BaPdIn (P2₁3)
functional: DFT (PBE)
formation energy: -0.58 eV per atom

TlAgCdSe₂ (R3m)
functional: r²SCAN+rVV10
formation energy: -0.42 eV per atom